Simulation summary

| Compound | Symmetry | System | Method | Remark | Result |
|---|---|---|---|---|---|
| ThNI | - | bromine replacing iodine in a sheet, 25% Br | HISS+SOC | - | calculated widest DOS gap near the Fermi level E$_F$ 4.315 eV; calculated occupied-unoccupied gap 4.315 eV |
| Sr$_2$Au$_5$Al$_5$ | #47 | mercury replacing aluminum (next to 3 Al and 5 Au), 1 in 10 | PBEsol+D3(BJ) | doubtful: it includes the strain energy of another functional's geometry | energy of substitution 0.55 eV |